First-principles data

- vanadium(III) oxyfluoride (VOF) (space group I4/m), temperature: 300: r2SCAN+U (remark: without scattering by spins) lattice thermal conductivity along the most conductive direction at 300 K (BTE, r2SCAN+U) 26.63 W m⁻¹ K⁻¹, r2SCAN+U BTE mean phonon thermal conductivity at 300 K neglecting phonon-isotope scattering 13.76 W m⁻¹ K⁻¹, lattice thermal conductivity along the a axis at 300 K from the Boltzmann transport equation with r2SCAN+U 7.32 W m⁻¹ K⁻¹, b-axis lattice thermal conductivity κl at T = 300 K from Boltzmann transport theory at the r²SCAN+U level 7.32 W m⁻¹ K⁻¹, lattice thermal conductivity along the c axis at 300 K (BTE, r2SCAN+U) 26.63 W m⁻¹ K⁻¹